DFT results

ZrO2 in the polar orthorhombic phase (space group Pca2_1, No. 29) with uncompensated V_O on 1.56% of O sites, clamped to the polar phase's (001) plane at +2% biaxial strain, in its own lowest orientation, Zr32O63 cell by r²SCAN+rVV10 => effective coordination number around Zr 6.5, average first-shell bond length of Zr 2.154 Å, effective coordination number around O 3.3, average first-shell bond length of O 2.153 Å
antipolar orthorhombic Pbca ZrO2, clamped to the polar phase's (011) plane at +2% biaxial strain, in its own lowest orientation by r²SCAN+rVV10 => effective coordination number around Zr 6.8, average first-shell bond length of Zr 2.166 Å, effective coordination number around O 3.4, average first-shell bond length of O 2.164 Å